Relaxed structures from a DFT study of these cases:
- Ti on Si's site with added H near the interface of nitrided SiO2 on the polar faces of 4H-SiC
- Ti on Si's site near the interface of nitrided SiO2 on the polar faces of 4H-SiC

They can include metastable forms and reference structures, such as a clean host or a free molecule. Learned potentials proposed many of the starting structures, and made any amorphous part.

A periodic cell (C83H4N13O62Si121Ti, net moment 1 μB), relaxed in r2SCAN:
284
Lattice="11.0972 0 0 -0.4268 11.089 0 -0.4669 -0.38 26.8402" pbc="T T T"
C 7.981 0.702 0.54
C 2.019 2.059 0.714
C 3.28 7.289 0.694
C 0.202 7.948 0.686
C 10.123 2.94 0.796
C 6.335 6.517 0.755
N 4.998 1.378 0.921
C 1.209 5.058 0.864
N 8.368 8.786 0.886
N 5.398 9.566 0.865
N 2.442 10.249 0.94
N 10.537 10.97 0.896
N 7.087 3.609 0.969
N 4.186 4.285 0.972
N 9.244 5.824 1.005
Si 9.722 1.135 1.307
Si 6.674 1.903 1.347
Si 5.02 7.853 1.28
Si 1.987 8.551 1.332
Si 10.039 9.288 1.295
Si 7.097 10.007 1.252
Si 1.569 0.324 1.36
Si 3.75 2.589 1.361
Si 0.757 3.332 1.426
Si 8.77 4.136 1.429
Si 5.835 4.778 1.434
Si 2.937 5.515 1.427
Si 8.043 7.076 1.404
Si 4.131 10.758 1.359
Si -0.165 6.25 1.466
C 1.569 0.378 3.249
C 9.675 1.133 3.211
C 6.702 1.856 3.238
C 4.985 7.772 3.198
C 1.984 8.497 3.23
C 10.118 9.238 3.21
C 7.121 10.028 3.183
C 4.134 10.733 3.247
C 3.704 2.592 3.257
C 0.737 3.334 3.292
C 8.823 4.088 3.296
C 5.848 4.829 3.3
C 2.874 5.564 3.294
C -0.126 6.287 3.317
C 7.973 7.056 3.278
Si 8.829 10.487 3.843
Si 6.268 0.14 3.874
Si 3.279 0.87 3.889
Si 0.291 1.605 3.884
Si 8.399 2.353 3.886
Si 5.418 3.09 3.894
Si 2.445 3.829 3.913
Si 10.538 4.562 3.922
Si 7.549 5.328 3.921
Si 4.574 6.062 3.906
Si 1.583 6.786 3.909
Si 9.683 7.537 3.905
Si 6.691 8.296 3.857
Si 3.702 9.006 3.862
Si 0.714 9.739 3.873
C 6.267 0.137 5.776
C 3.281 0.874 5.783
C 0.29 1.608 5.776
C 8.401 2.352 5.779
C 5.422 3.095 5.781
C 2.437 3.834 5.796
C 10.538 4.57 5.801
C 7.549 5.322 5.803
C 4.568 6.061 5.796
C 1.578 6.79 5.801
C 9.681 7.533 5.793
C 6.686 8.278 5.765
C 3.702 9.003 5.771
C 0.718 9.738 5.771
C 8.827 10.479 5.751
Si 1.573 0.373 6.397
Si 9.678 1.113 6.389
Si 6.694 1.862 6.406
Si 3.719 2.601 6.404
Si 0.724 3.337 6.405
Si 8.825 4.082 6.408
Si 5.843 4.823 6.42
Si 2.863 5.561 6.422
Si -0.135 6.301 6.417
Si 7.971 7.048 6.417
Si 4.985 7.782 6.414
Si 1.998 8.515 6.419
Si 10.108 9.255 6.405
Si 7.118 9.994 6.396
Si 4.132 10.73 6.407
C 1.574 0.374 8.283
C 9.672 1.109 8.27
C 6.689 1.868 8.293
C 3.725 2.607 8.281
C 0.721 3.34 8.284
C 8.822 4.087 8.285
C 5.842 4.821 8.311
C 2.862 5.56 8.309
C -0.138 6.303 8.3
C 7.974 7.042 8.312
C 4.982 7.776 8.306
C 1.994 8.515 8.316
C 10.109 9.254 8.296
C 7.114 9.985 8.288
C 4.129 10.729 8.304
Si -0.136 -0.109 8.919
Si 7.956 0.623 8.906
Si 4.983 1.368 8.932
Si 2.023 2.102 8.881
Si 10.092 2.84 8.877
Si 7.127 3.592 8.937
Si 4.139 4.327 8.949
Si 1.149 5.079 8.919
Si 9.26 5.803 8.939
Si 6.264 6.548 8.944
Si 8.404 8.77 8.937
Si 5.405 9.494 8.94
Si 3.275 7.285 8.954
Si 0.284 8.022 8.952
Si 2.421 10.239 8.957
C 2.062 2.17 10.721
C 10.086 2.828 10.74
C 10.895 -0.123 10.791
C 7.922 0.619 10.785
C 4.976 1.371 10.83
C 7.141 3.596 10.84
C 1.147 5.084 10.802
C 9.267 5.797 10.846
C 6.271 6.548 10.842
C 8.402 8.766 10.838
C 5.4 9.479 10.842
C 4.158 4.34 10.859
C 3.268 7.276 10.857
C 0.273 8.016 10.864
C 2.45 10.203 10.851
Si 0.718 3.313 11.264
Si 9.634 1.111 11.362
Si 6.678 1.871 11.436
Si 7.984 7.041 11.446
Si 7.097 9.984 11.444
Si 3.718 2.618 11.472
Si 8.873 4.06 11.46
Si 5.872 4.828 11.482
Si 2.85 5.556 11.478
Si -0.127 6.279 11.503
Si 4.974 7.752 11.491
Si 1.975 8.503 11.5
Si 10.106 9.272 11.48
Si 4.135 10.73 11.473
Ti 1.551 0.46 11.63
C 0.772 3.26 13.024
C 9.448 1.036 13.186
C 6.653 1.884 13.31
C 8.007 7.048 13.314
C 7.061 9.954 13.337
C 3.716 2.631 13.392
C 8.938 4.033 13.399
C 5.924 4.838 13.395
C 2.864 5.564 13.389
C 4.96 7.723 13.417
C 1.96 8.51 13.394
C 10.124 9.314 13.402
C 4.151 10.714 13.373
C -0.114 6.257 13.456
H 10.396 1.249 13.716
C 1.649 0.44 13.771
Si 8.361 2.341 13.909
Si 2.327 3.847 13.892
Si 7.681 5.321 13.942
Si 3.681 8.989 13.948
Si 8.731 10.466 13.92
Si 6.263 0.15 13.96
Si 5.439 3.139 13.998
Si -0.311 4.405 13.966
Si 4.574 5.979 14.048
Si 9.687 7.581 13.975
Si 6.679 8.233 13.977
Si 3.393 0.895 14.082
Si 1.58 6.752 14.092
Si 0.722 9.766 14.164
Si 0.746 1.996 14.427
C 1.105 3.631 15.351
O 8.453 2.158 15.545
H 6.698 8.232 15.459
O 7.94 5.452 15.561
O 3.485 8.944 15.574
O 8.585 10.7 15.562
N 6.357 0.408 15.704
O 3.734 0.999 15.696
O 4.553 5.678 15.689
N 9.507 7.769 15.688
N 5.446 3.125 15.763
N 1.641 6.788 15.875
N 0.737 9.399 15.892
Si 7.985 0.73 16.191
Si 5.155 1.492 16.331
Si 2.144 8.418 16.328
H 1.224 3.725 16.43
Si 8.984 6.315 16.448
Si 5.03 4.508 16.734
O 10.352 5.431 16.707
Si -0.627 8.752 16.742
Si 0.615 6.234 17.186
O 6.122 5.192 17.727
O 7.981 0.856 17.771
O 3.928 3.926 17.82
O 8.236 6.772 17.776
O 0.025 7.651 17.757
O 2.623 8.37 17.849
O 5.011 1.556 17.949
O 9.74 9.662 17.865
Si 6.881 6.361 18.54
O 1.163 5.631 18.615
O 5.969 7.692 18.691
O 0.307 0.629 18.811
Si 4.031 2.595 18.757
O 2.562 1.95 18.933
Si 10.021 10.469 19.233
Si 7.647 0.397 19.279
O 6.055 10.35 19.325
Si 2.491 8.83 19.377
O 2.089 10.394 19.364
Si 1.75 0.72 19.551
Si 5.557 8.849 19.748
O 9.028 -0.209 19.822
O 7.433 5.818 19.951
Si 0.688 6.362 20.03
O 3.969 8.782 20.018
O 7.413 1.751 20.127
O 10.145 6.217 20.123
O 1.451 7.816 20.11
O 4.614 2.84 20.234
O -0.363 9.804 20.568
Si 8.807 5.527 20.76
O 8.93 3.899 20.869
O 6.259 8.451 21.142
O 1.443 0.859 21.152
Si 7.92 2.715 21.341
O 1.19 5.632 21.394
Si 5.127 2.627 21.749
Si 0.225 10.681 21.825
O 6.55 3.388 21.911
O 5.434 1.078 22.144
O 8.575 6.145 22.226
O 7.61 10.425 22.17
O 8.652 1.839 22.495
Si 6.616 9.208 22.508
O 10.541 0.066 22.765
O 3.988 3.122 22.767
O 1.272 9.91 22.794
Si 8.984 0.335 23.002
Si 1.291 5.777 22.997
O 5.309 9.811 23.234
O 2.343 6.921 23.439
Si 5.282 0.239 23.522
Si 7.726 6.611 23.498
O 7.333 8.165 23.467
O 1.83 4.372 23.559
O 6.393 5.705 23.664
O -0.102 6.127 23.73
O 3.723 0.229 23.869
Si 3.184 3.663 24.049
Si 2.04 10.361 24.157
O 8.638 0.019 24.571
O 4.585 7.319 24.69
O 6.147 0.865 24.763
O 4.197 4.683 24.791
Si 5.294 5.865 24.829
O 8.632 6.53 24.814
Si 2.988 7.524 24.786
O 2.573 9.06 24.928
O 1.505 0.132 25.121
O 2.647 2.532 25.075
Si 10.124 6.05 25.093
O -0.058 2.157 25.205
O 8.265 2.372 25.344
Si 7.604 0.866 25.506
O 9.983 4.468 25.458
Si 1.419 1.652 25.68
Si 9.731 2.911 25.818
O 2.522 6.702 26.116
O -0.29 7.146 26.116
O 6.131 5.871 26.205
H 0.788 4.683 26.614

A periodic cell (C83H4N13O62Si121Ti, net moment 1 μB), relaxed in r2SCAN:
284
Lattice="11.0972 0 0 -0.4268 11.089 0 -0.4669 -0.38 26.8402" pbc="T T T"
C 7.982 0.697 0.54
C 2.02 2.053 0.715
C 3.281 7.284 0.694
C 0.204 7.943 0.685
C 10.124 2.935 0.794
C 6.336 6.512 0.755
N 4.998 1.371 0.919
C 1.21 5.052 0.861
N 8.369 8.78 0.884
N 5.399 9.56 0.864
N 2.443 10.243 0.94
N 10.538 10.965 0.895
N 7.088 3.603 0.965
N 4.187 4.277 0.971
N 9.244 5.819 1.002
Si 9.724 1.13 1.306
Si 6.674 1.897 1.345
Si 5.022 7.848 1.28
Si 1.988 8.545 1.333
Si 10.041 9.283 1.294
Si 7.098 10.001 1.251
Si 1.57 0.318 1.36
Si 3.751 2.582 1.361
Si 0.757 3.326 1.425
Si 8.769 4.131 1.426
Si 5.835 4.771 1.432
Si 2.939 5.508 1.424
Si 8.043 7.071 1.403
Si 4.133 10.752 1.36
Si -0.164 6.244 1.462
C 1.571 0.371 3.248
C 9.678 1.128 3.211
C 6.703 1.851 3.235
C 4.988 7.766 3.196
C 1.986 8.49 3.229
C 10.12 9.232 3.208
C 7.123 10.022 3.18
C 4.136 10.727 3.248
C 3.706 2.583 3.258
C 0.738 3.327 3.292
C 8.823 4.083 3.292
C 5.849 4.823 3.298
C 2.877 5.556 3.291
C -0.126 6.28 3.311
C 7.973 7.051 3.276
Si 8.83 10.48 3.841
Si 6.272 0.135 3.872
Si 3.279 0.861 3.892
Si 0.295 1.596 3.885
Si 8.398 2.349 3.882
Si 5.421 3.083 3.893
Si 2.447 3.822 3.91
Si 10.538 4.555 3.917
Si 7.549 5.322 3.918
Si 4.576 6.056 3.904
Si 1.584 6.777 3.903
Si 9.683 7.529 3.9
Si 6.693 8.292 3.858
Si 3.705 8.999 3.861
Si 0.716 9.732 3.873
C 8.829 10.473 5.747
C 6.274 0.133 5.773
C 3.282 0.863 5.789
C 0.294 1.597 5.78
C 8.4 2.348 5.773
C 5.427 3.087 5.78
C 2.44 3.825 5.792
C 10.537 4.562 5.794
C 7.548 5.318 5.8
C 4.572 6.056 5.794
C 1.58 6.776 5.791
C 9.68 7.524 5.783
C 6.688 8.276 5.769
C 3.706 8.995 5.768
C 0.721 9.728 5.772
Si 1.574 0.359 6.411
Si 9.675 1.109 6.38
Si 6.699 1.855 6.412
Si 3.725 2.593 6.403
Si 0.725 3.331 6.4
Si 8.824 4.078 6.403
Si 5.843 4.816 6.42
Si 2.868 5.551 6.416
Si -0.136 6.294 6.406
Si 7.971 7.042 6.413
Si 4.988 7.777 6.417
Si 2.002 8.497 6.408
Si 10.107 9.244 6.395
Si 7.123 9.993 6.403
Si 4.143 10.723 6.401
C 1.576 0.352 8.318
C 9.665 1.111 8.252
C 6.694 1.859 8.305
C 3.735 2.598 8.274
C 0.719 3.338 8.272
C 8.818 4.084 8.278
C 5.839 4.815 8.312
C 2.87 5.546 8.3
C -0.141 6.301 8.286
C 7.971 7.037 8.308
C 4.986 7.772 8.314
C 2.001 8.487 8.298
C 10.105 9.24 8.28
C 7.123 9.99 8.302
C 4.151 10.722 8.292
Si 10.921 -0.122 8.898
Si 7.972 0.629 8.936
Si 4.985 1.362 8.939
Si 2.032 2.108 8.877
Si 10.087 2.836 8.865
Si 7.122 3.588 8.937
Si 1.152 5.086 8.899
Si 9.259 5.801 8.93
Si 6.265 6.538 8.946
Si 0.286 8.017 8.938
Si 8.403 8.761 8.938
Si 2.463 10.193 8.922
Si 4.139 4.313 8.956
Si 3.283 7.261 8.957
Si 5.42 9.49 8.953
C 10.784 -0.143 10.746
C 2.062 2.184 10.698
C 10.079 2.84 10.72
C 7.948 0.644 10.841
C 4.974 1.364 10.846
C 7.129 3.596 10.836
C 1.147 5.111 10.769
C 9.263 5.802 10.835
C 6.269 6.536 10.844
C 8.396 8.752 10.836
C 2.565 10.087 10.784
C 4.154 4.317 10.875
C 3.284 7.231 10.869
C 0.277 8.024 10.852
C 5.436 9.476 10.863
Si 0.728 3.334 11.178
Ti 1.558 0.265 11.295
Si 9.671 1.151 11.431
Si 8.857 4.066 11.438
Si 7.976 7.038 11.442
Si 6.676 1.878 11.452
Si 3.683 2.596 11.484
Si 5.86 4.821 11.486
Si 2.842 5.518 11.497
Si -0.131 6.286 11.485
Si 4.984 7.744 11.497
Si 1.998 8.46 11.482
Si 10.09 9.269 11.466
Si 7.127 9.996 11.463
Si 4.163 10.718 11.479
H 1.85 1.021 12.865
C 0.729 3.305 12.917
C 9.725 1.178 13.346
C 6.678 1.891 13.329
C 7.994 7.063 13.311
C 3.679 2.607 13.434
C 8.895 4.061 13.363
C 5.9 4.838 13.404
C 2.819 5.505 13.441
C -0.133 6.269 13.443
C 4.966 7.726 13.425
C 1.971 8.494 13.377
C 10.115 9.323 13.386
C 7.116 10.014 13.359
C 4.13 10.725 13.399
C 1.597 0.476 13.832
Si 8.403 2.369 13.934
Si 2.2 3.751 13.928
Si -0.387 4.413 13.905
Si 7.656 5.339 13.937
Si 3.685 8.983 13.948
Si 6.27 0.167 13.976
Si 0.297 1.898 14.039
Si 5.428 3.139 14.017
Si 9.672 7.593 13.965
Si 6.697 8.267 13.983
Si 8.812 10.559 13.954
Si 4.548 5.967 14.066
Si 1.562 6.736 14.093
Si 0.715 9.734 14.095
Si 3.395 0.907 14.178
C 0.686 3.387 15.248
H 6.707 8.258 15.465
O 8.428 2.201 15.577
O 7.945 5.461 15.554
O 3.484 8.935 15.572
O 8.606 10.743 15.597
N 6.361 0.42 15.725
O 4.551 5.687 15.709
N 9.505 7.784 15.68
O 3.734 0.984 15.777
N 5.435 3.128 15.782
N 0.739 9.411 15.843
N 1.626 6.787 15.876
Si 7.984 0.761 16.214
H 0.655 3.398 16.336
Si 2.135 8.423 16.317
Si 5.168 1.501 16.372
Si 8.98 6.332 16.445
O 10.344 5.454 16.73
Si -0.624 8.777 16.721
Si 5.028 4.516 16.75
Si 0.605 6.256 17.196
O 6.13 5.194 17.735
O 0.03 7.687 17.747
O 7.976 0.885 17.794
O 3.928 3.941 17.84
O 8.227 6.797 17.768
O 2.608 8.394 17.841
O 9.761 9.697 17.848
O 5.034 1.58 17.989
Si 6.883 6.371 18.542
O 1.161 5.653 18.619
O 5.964 7.696 18.696
O 0.311 0.656 18.825
Si 4.041 2.617 18.785
O 2.575 1.966 18.962
Si 10.03 10.485 19.229
Si 7.649 0.406 19.296
O 6.058 10.357 19.333
Si 2.487 8.845 19.373
O 2.089 10.41 19.367
Si 1.754 0.736 19.567
O 9.033 -0.211 19.82
Si 5.555 8.856 19.752
O 7.443 5.826 19.949
Si 0.691 6.375 20.038
O 3.966 8.792 20.011
O 10.149 6.23 20.13
O 1.452 7.829 20.112
O 7.42 1.754 20.153
O 4.627 2.874 20.258
O -0.356 9.812 20.56
Si 8.812 5.536 20.765
O 8.937 3.908 20.879
O 6.253 8.455 21.146
O 1.444 0.864 21.168
Si 7.933 2.722 21.36
O 1.197 5.641 21.397
Si 5.14 2.638 21.768
Si 0.228 10.677 21.828
O 6.566 3.392 21.938
O 5.438 1.083 22.148
O 8.574 6.156 22.227
O 7.602 10.436 22.169
O 8.673 1.844 22.506
Si 6.614 9.214 22.51
O 10.541 0.048 22.77
O 4 3.125 22.787
O 1.276 9.905 22.794
Si 8.987 0.333 23.007
Si 1.294 5.78 23.001
O 5.305 9.813 23.236
O 2.345 6.925 23.443
Si 5.281 0.243 23.525
Si 7.726 6.619 23.5
O 7.336 8.174 23.469
O 1.834 4.374 23.561
O 6.39 5.715 23.663
O -0.102 6.125 23.729
O 3.721 0.234 23.868
Si 3.186 3.668 24.06
Si 2.042 10.361 24.156
O 8.638 0.014 24.574
O 4.587 7.325 24.696
O 6.147 0.864 24.766
O 4.196 4.691 24.801
Si 5.295 5.87 24.832
O 8.632 6.532 24.815
Si 2.989 7.527 24.79
O 2.576 9.064 24.931
O 1.504 0.132 25.118
O 2.647 2.536 25.082
Si 10.124 6.048 25.092
O -0.057 2.156 25.204
O 8.265 2.368 25.344
Si 7.604 0.863 25.509
O 9.98 4.465 25.455
Si 1.419 1.65 25.682
Si 9.731 2.908 25.817
O 2.52 6.704 26.116
O -0.288 7.142 26.114
O 6.137 5.872 26.205
H 0.788 4.675 26.611

A periodic cell (C83H4N13O62Si121Ti, net moment 1 μB), relaxed in r2SCAN:
284
Lattice="11.0972 0 0 -0.4268 11.089 0 -0.4669 -0.38 26.8402" pbc="T T T"
C 7.986 0.706 0.541
C 2.024 2.063 0.714
C 3.284 7.293 0.692
C 0.206 7.954 0.685
C 10.127 2.944 0.794
C 6.339 6.522 0.752
N 5.004 1.382 0.92
C 1.213 5.063 0.862
N 8.374 8.791 0.885
N 5.404 9.572 0.864
N 2.448 10.255 0.94
N 10.542 10.976 0.897
N 7.092 3.614 0.966
N 4.191 4.289 0.969
N 9.248 5.829 1.004
Si 9.727 1.14 1.306
Si 6.68 1.907 1.345
Si 5.026 7.858 1.277
Si 1.992 8.556 1.33
Si 10.045 9.294 1.294
Si 7.103 10.013 1.251
Si 1.575 0.329 1.36
Si 3.756 2.593 1.358
Si 0.761 3.337 1.423
Si 8.774 4.141 1.426
Si 5.84 4.783 1.43
Si 2.942 5.52 1.422
Si 8.048 7.082 1.402
Si 4.138 10.763 1.358
Si -0.16 6.256 1.462
C 1.576 0.383 3.249
C 9.682 1.139 3.212
C 6.71 1.861 3.236
C 4.992 7.778 3.194
C 1.99 8.503 3.228
C 10.124 9.245 3.209
C 7.128 10.034 3.182
C 4.141 10.738 3.246
C 3.712 2.596 3.255
C 0.742 3.339 3.29
C 8.828 4.093 3.293
C 5.854 4.835 3.295
C 2.88 5.569 3.289
C -0.122 6.294 3.313
C 7.979 7.063 3.276
Si 8.836 10.492 3.844
Si 6.277 0.146 3.872
Si 3.285 0.874 3.887
Si 0.298 1.609 3.883
Si 8.406 2.358 3.886
Si 5.428 3.096 3.889
Si 2.452 3.835 3.906
Si 10.543 4.568 3.915
Si 7.554 5.335 3.916
Si 4.581 6.068 3.901
Si 1.589 6.791 3.903
Si 9.688 7.546 3.904
Si 6.697 8.303 3.857
Si 3.709 9.01 3.86
Si 0.72 9.745 3.873
C 6.278 0.143 5.773
C 3.29 0.877 5.783
C 0.299 1.611 5.778
C 8.412 2.356 5.782
C 5.437 3.101 5.774
C 2.446 3.839 5.788
C 10.541 4.579 5.791
C 7.555 5.331 5.797
C 4.577 6.068 5.79
C 1.584 6.793 5.792
C 9.686 7.546 5.793
C 6.692 8.288 5.767
C 3.709 9.008 5.768
C 0.726 9.743 5.775
C 8.835 10.486 5.755
Si 1.582 0.376 6.402
Si 9.689 1.114 6.394
Si 6.705 1.866 6.408
Si 3.735 2.608 6.391
Si 0.728 3.348 6.392
Si 8.829 4.091 6.401
Si 5.851 4.83 6.414
Si 2.873 5.566 6.412
Si -0.132 6.31 6.406
Si 7.976 7.056 6.413
Si 4.991 7.788 6.415
Si 2.006 8.513 6.414
Si 10.116 9.267 6.412
Si 7.127 10.003 6.401
Si 4.145 10.734 6.401
C 1.596 0.377 8.303
C 9.69 1.109 8.284
C 6.702 1.869 8.299
C 3.749 2.615 8.258
C 0.721 3.356 8.264
C 8.821 4.096 8.274
C 5.847 4.829 8.304
C 2.873 5.563 8.294
C -0.14 6.318 8.284
C 7.977 7.051 8.306
C 4.988 7.781 8.31
C 2.002 8.506 8.307
C 10.12 9.273 8.317
C 7.126 9.998 8.299
C 4.15 10.731 8.293
Si 2.046 2.132 8.846
Si -0.108 -0.093 8.936
Si 7.973 0.634 8.929
Si 4.991 1.371 8.93
Si 10.089 2.849 8.861
Si 7.125 3.598 8.932
Si 4.146 4.332 8.944
Si 1.155 5.106 8.891
Si 9.262 5.811 8.93
Si 6.269 6.551 8.943
Si 8.406 8.774 8.939
Si 5.421 9.497 8.947
Si 2.458 10.217 8.939
Si 3.284 7.278 8.96
Si 0.291 8.027 8.95
C 2.087 2.273 10.649
C 10.073 2.845 10.712
C 7.932 0.639 10.825
C 4.967 1.367 10.835
C 7.127 3.599 10.83
C 1.144 5.138 10.756
C 9.26 5.806 10.834
C 6.268 6.544 10.84
C 8.384 8.755 10.833
C 2.534 10.115 10.801
C 10.837 -0.128 10.863
C 4.163 4.348 10.858
C 3.276 7.249 10.869
C 0.27 8.027 10.861
C 5.431 9.475 10.852
Si 0.72 3.372 11.152
Si 9.606 1.182 11.439
Si 8.852 4.072 11.441
Si 7.969 7.035 11.446
Ti 1.8 0.497 11.49
Si 6.667 1.881 11.45
Si 3.716 2.642 11.473
Si 5.865 4.831 11.485
Si 2.839 5.536 11.495
Si -0.134 6.288 11.495
Si 4.978 7.746 11.5
Si 1.987 8.476 11.5
Si 10.06 9.213 11.492
Si 7.113 9.994 11.467
Si 4.165 10.708 11.481
H 0.196 0.034 11.906
C 0.735 3.295 12.88
C 9.709 1.169 13.332
C 6.673 1.883 13.321
C 7.989 7.052 13.313
C 3.677 2.605 13.396
C 8.893 4.048 13.36
C 5.897 4.83 13.398
C 2.816 5.498 13.432
C -0.138 6.248 13.446
C 4.96 7.719 13.423
C 1.957 8.484 13.39
C 10.107 9.302 13.402
C 7.106 10.006 13.354
C 4.129 10.709 13.382
C 1.58 0.412 13.73
Si 0.359 1.82 13.949
Si 8.399 2.359 13.937
Si 2.202 3.733 13.903
Si -0.379 4.374 13.901
Si 7.652 5.325 13.937
Si 6.253 0.158 13.969
Si 5.417 3.128 14.006
Si 9.668 7.573 13.979
Si 6.69 8.259 13.983
Si 3.674 8.976 13.95
Si 8.801 10.548 13.954
Si 3.317 0.88 14.089
Si 4.543 5.959 14.062
Si 1.557 6.723 14.094
Si 0.714 9.748 14.136
C 0.714 3.331 15.203
H 6.703 8.255 15.464
O 8.407 2.193 15.577
O 7.936 5.438 15.553
O 3.478 8.915 15.575
O 8.583 10.737 15.593
N 6.336 0.41 15.712
O 3.699 0.983 15.697
O 4.548 5.679 15.704
N 9.497 7.753 15.691
N 5.411 3.115 15.768
N 1.625 6.755 15.878
N 0.731 9.371 15.873
Si 7.957 0.753 16.209
Si 5.115 1.48 16.331
H 0.694 3.324 16.292
Si 2.133 8.393 16.322
Si 8.978 6.296 16.449
Si 5.013 4.499 16.743
O 10.343 5.414 16.72
Si -0.628 8.736 16.738
Si 0.603 6.217 17.195
O 6.114 5.175 17.736
O 7.953 0.867 17.789
O 3.911 3.925 17.831
O 8.224 6.755 17.773
O 0.016 7.638 17.76
O 2.608 8.352 17.845
O 9.745 9.654 17.86
O 4.981 1.546 17.951
Si 6.871 6.348 18.543
O 1.158 5.619 18.623
O 5.959 7.68 18.697
O 0.286 0.629 18.824
Si 4.012 2.591 18.762
O 2.542 1.951 18.947
Si 10.01 10.456 19.233
Si 7.631 0.386 19.289
O 6.036 10.342 19.328
Si 2.476 8.822 19.369
O 2.07 10.386 19.351
Si 1.735 0.712 19.553
Si 5.542 8.84 19.75
O 9.011 -0.238 19.816
O 7.426 5.812 19.956
Si 0.682 6.354 20.033
O 3.954 8.775 20.014
O 7.407 1.734 20.148
O 10.139 6.208 20.126
O 1.439 7.81 20.111
O 4.608 2.832 20.237
O -0.374 9.793 20.57
Si 8.802 5.518 20.762
O 8.923 3.891 20.871
O 6.241 8.447 21.147
O 1.438 0.844 21.157
Si 7.915 2.708 21.35
O 1.187 5.627 21.398
Si 5.122 2.621 21.75
Si 0.217 10.667 21.827
O 6.545 3.383 21.917
O 5.428 1.073 22.149
O 8.575 6.137 22.229
O 7.598 10.426 22.17
O 8.651 1.837 22.505
Si 6.607 9.206 22.509
O 10.534 0.053 22.768
O 3.984 3.121 22.768
O 1.264 9.9 22.801
Si 8.978 0.33 23.004
Si 1.29 5.776 22.999
O 5.305 9.808 23.246
O 2.345 6.92 23.439
Si 5.277 0.237 23.528
Si 7.727 6.61 23.497
O 7.335 8.164 23.462
O 1.828 4.373 23.567
O 6.393 5.705 23.664
O -0.101 6.131 23.732
O 3.718 0.226 23.874
Si 3.184 3.663 24.05
Si 2.035 10.357 24.159
O 8.634 0.014 24.574
O 4.586 7.32 24.691
O 6.144 0.866 24.768
O 4.199 4.683 24.791
Si 5.295 5.865 24.828
O 8.631 6.533 24.816
Si 2.988 7.523 24.785
O 2.57 9.057 24.933
O 1.502 0.131 25.125
O 2.65 2.531 25.077
Si 10.124 6.053 25.093
O -0.056 2.16 25.204
O 8.267 2.371 25.344
Si 7.603 0.867 25.507
O 9.982 4.47 25.458
Si 1.42 1.652 25.679
Si 9.732 2.913 25.816
O 2.523 6.701 26.116
O -0.289 7.15 26.115
O 6.135 5.873 26.203
H 0.791 4.688 26.612
